crystalline InAlP<sub>2</sub> (P-4m2) with 6.8×10²⁰ cm⁻³ of Mg impurities at 6.25% In-site occupancy, ordered alloy, neutral dopants in a periodic supercell, undoped r2SCAN lattice parameters, without SOC by TASK on r2SCAN geometries (remark: not checked against measurements) -> energy of the conduction valley at 0.21 of the way from Γ to Z relative to the band edge (undoped host) 0.108 eV, change on doping in the energy of the conduction valley at 0.21 of the way from Γ to Z relative to the band edge -0.005 eV, energy of the conduction valley at R relative to the band edge (undoped host) 0.103 eV, change on doping in the energy of the conduction valley at R relative to the band edge 0.027 eV
Sn-doped InAlP<sub>2</sub> (P-4m2, 1.4×10²¹ cm⁻³, 12.5% of In sites substituted), ordered alloy, neutral dopants in a periodic supercell, undoped r2SCAN lattice parameters, without SOC by LAK on r2SCAN geometries (remark: not checked against measurements; its carriers are neither clearly free nor bound) -> energy of the conduction valley at 0.21 of the way from Γ to Z relative to the band edge (undoped host) 0.137 eV, change on doping in the energy of the conduction valley at 0.21 of the way from Γ to Z relative to the band edge -0.007 eV, energy of the conduction valley at R relative to the band edge (undoped host) 0.324 eV
Si-doped InAlP<sub>2</sub> (P-4m2, 1.4×10²¹ cm⁻³, 12.5% of In sites substituted), ordered alloy, neutral dopants in a periodic supercell, undoped r2SCAN lattice parameters, without SOC by r²SCAN (remark: not checked against measurements) -> energy of the conduction valley at 0.21 of the way from Γ to Z relative to the band edge (undoped host) 0.133 eV, change on doping in the energy of the conduction valley at 0.21 of the way from Γ to Z relative to the band edge -0.012 eV, energy of the conduction valley at R relative to the band edge (undoped host) 0.264 eV, change on doping in the energy of the conduction valley at R relative to the band edge -0.109 eV